First-principles data

Hf5Sn3 [P63/mcm], (10-10)-oriented surface; r2SCAN; surface formation energy 1.58 J/m^2
(SF6)(SeF6)7 [R-3], (01-12)-oriented surface; r²SCAN+rVV10; surface formation energy 0.11 J/m^2
Ni2CuIn [Fm-3m], (110) surface, no spin; r2SCAN; surface formation energy 1.47 J/m^2
Ag8Ga7AlSe8S8 [P1], (-111) surface; r2SCAN; surface formation energy 0.40 J/m^2
BaAu2O4 [I41/a], (110)-oriented surface; r2SCAN (remark: may be polar); surface formation energy 1.39 J/m^2
CuPd5Se8 [C2/m], (51-2)-oriented surface; r2SCAN; surface formation energy 0.40 J/m^2
Ag2HgSiO4 [I-4], (101)-oriented surface; r2SCAN (remark: perhaps lowered by a distortion); surface formation energy 0.45 J/m^2
La2Y2O [P4/mmm], (001)-oriented surface; r²SCAN+rVV10; surface formation energy 1.13 J/m^2
La2Ni21B6 [Fm-3m], (100)-oriented surface; r2SCAN; surface formation energy 1.81 J/m^2
LiScSb [P4/nmm], (112) surface; r²SCAN+rVV10; surface formation energy 0.96 J/m^2
CaTl2Bi [P4/mmm], (110) surface; r²SCAN+rVV10; surface formation energy 0.62 J/m^2
Ga3SiCN3 [Pmn21], (120) surface; r2SCAN; surface formation energy 2.01 J/m^2
HfZr5N3 [Cmmm], (100)-oriented surface; r2SCAN; surface formation energy 2.20 J/m^2
Sr2YAg5S6 [C2/m], (10-1) surface; r2SCAN (remark: perhaps lowered by a distortion); surface formation energy 0.57 J/m^2
Cd31MnSe32 [P-1], (010)-oriented surface; r2SCAN; surface formation energy 0.30 J/m^2
LiSrSb [Pnma], (100)-oriented surface; r2SCAN; surface formation energy 0.72 J/m^2
MgNbBr6 [P-31c], (10-13) surface; r²SCAN+rVV10; surface formation energy 0.20 J/m^2
Hf2C [P-3m1], (01-13)-oriented surface; r2SCAN; surface formation energy 2.07 J/m^2
ScMg5 [Cmmm], (001)-oriented surface; r2SCAN; surface formation energy 0.92 J/m^2
CeMg2Rh [Cmcm], (130)-oriented surface; r2SCAN; surface formation energy 1.11 J/m^2
Zr4InN2 [Cmcm], (110)-oriented surface; r2SCAN; surface formation energy 1.66 J/m^2
YGa2 [P6/mmm], (11-22)-oriented surface; r2SCAN; surface formation energy 1.25 J/m^2
half-Heusler MgPdSb [F-43m], (110)-oriented surface; r2SCAN; surface formation energy 0.96 J/m^2
A15 V3Sb [Pm-3n], (110)-oriented surface; r2SCAN; surface formation energy 2.31 J/m^2
Mg4PdGa3 [Pmm2], (001)-oriented surface; r2SCAN; surface formation energy 0.85 J/m^2
CuHg2BSe4 [I-4], (110)-oriented surface; r²SCAN+rVV10; surface formation energy 0.44 J/m^2
spinel La2CdSe4, (100)-oriented surface; r²SCAN+rVV10 (remark: may be polar); surface formation energy 0.65 J/m^2
CeRuRh [Imma], (011)-oriented surface; r2SCAN (remark: perhaps lowered by a distortion); surface formation energy 1.47 J/m^2
TiRh3Zn2 [Cmmm], (132)-oriented surface; r²SCAN+rVV10; surface formation energy 2.44 J/m^2
SrZrTe3 [Pnma], (102) surface; r²SCAN+rVV10; surface formation energy 0.48 J/m^2
CsCl-type calcium telluride, (100)-oriented surface; r²SCAN+rVV10 (remark: may be polar); surface formation energy 1.51 J/m^2
Cd2SiS4 [I-4], (110)-oriented surface; r2SCAN; surface formation energy 0.46 J/m^2